DFT results

| crystal | symmetry | functional | result |
|---|---|---|---|
| Ba4PtGa4 | #137 | r²SCAN | 5p orbital population per Ba atom (occupied states) 5.9; normalized first moment of the occupied Ba 5p projected density of states about EF -14.21 eV; 5d orbital population per Pt atom (occupied states) 9.2; normalized first moment of the occupied Pt 5d projected density of states about EF -3.34 eV; 4s orbital population per Ga atom (occupied states) 1.4; normalized first moment of the occupied Ga 4s projected density of states about EF -5.58 eV |
| Cs3Y(PO4)2 | #4 | r²SCAN | 5p orbital population per Cs atom (occupied states) 5.9; centre of gravity of the occupied Cs 5p states with respect to the top of the valence band -6.54 eV; 4d orbital population per Y atom (occupied states) 1.2; centre of gravity of the occupied Y 4d states with respect to the top of the valence band -3.27 eV; 3p orbital population per P atom (occupied states) 1.1; centre of gravity of the occupied P 3p states with respect to the top of the valence band -4.47 eV |
| La5MgS8 | #82 | r²SCAN | 5d orbital population per La atom (occupied states) 1.8; 4f orbital population per La atom (occupied states) 0.2; normalized first moment of the occupied La 4f projected density of states about EF -3.54 eV; 3p orbital population per S atom (occupied states) 4.7; normalized first moment of the occupied S 3p projected density of states about EF -4.40 eV |
| Na3RuCl7 | Cm | r²SCAN+rVV10 | 4d orbital population per Ru atom (occupied states) 6.2; centre of gravity of the occupied Ru 4d states with respect to the top of the valence band -3.45 eV; 3p orbital population per Cl atom (occupied states) 5.5; centre of gravity of the occupied Cl 3p states with respect to the top of the valence band -2.47 eV |
| MgAt2O6 | P21 | r²SCAN | 6p orbital population per At atom (occupied states) 2.0; centre of gravity of the occupied At 6p states with respect to the top of the valence band -4.92 eV; 2p orbital population per O atom (occupied states) 5.0; centre of gravity of the occupied O 2p states with respect to the top of the valence band -2.15 eV |
| WNi9In2 | #123 | r²SCAN | 5p orbital population per In atom (occupied states) 2.5; normalized first moment of the occupied In 5p projected density of states about EF -4.13 eV |
| La3(BO3)S3 | #2 | r²SCAN | 5d orbital population per La atom (occupied states) 1.5; centre of gravity of the occupied La 5d states with respect to the top of the valence band -3.10 eV; 4f orbital population per La atom (occupied states) 0.2; centre of gravity of the occupied La 4f states with respect to the top of the valence band -1.76 eV; 2p orbital population per B atom (occupied states) 1.0; centre of gravity of the occupied B 2p states with respect to the top of the valence band -5.63 eV |
| Y8Ge5Sb | #82 | r²SCAN | 4d orbital population per Y atom (occupied states) 2.0; normalized first moment of the occupied Y 4d projected density of states about EF -2.47 eV; 4s orbital population per Ge atom (occupied states) 1.4; normalized first moment of the occupied Ge 4s projected density of states about EF -8.46 eV; 4p orbital population per Ge atom (occupied states) 3.2; normalized first moment of the occupied Ge 4p projected density of states about EF -2.18 eV |